Computed values

indium gallium arsenide (In$_{2}$GaAs$_{3}$) (space group I$\bar{4}$m2, tetragonal), (1 0 0) slab, 6.3 Å thick film by GGA-PBE => electron affinity (EA) 4.57 eV
ordered K$_{0.25}$Na$_{0.75}$I (space group Pm$\bar{3}$m, cubic), Te replacing I (next to 6 Na), 1/16 substitution by PBE+D3(BJ) => total magnetic moment per cell 1 Bohr magnetons, highest spin moment of any atom 0.308 Bohr magnetons
gallium aluminum phosphide (Ga$_{2}$AlP$_{3}$) (space group I$\bar{4}$m2, tetragonal), (1 0 0) slab, 5.8 Å thick film by GGA-PBE => electron affinity (EA) 5.08 eV
VNiSi (space group F-43m), (110) surface, 7.7 Å film by GGA-PBEsol => electron affinity (EA) 4.88 eV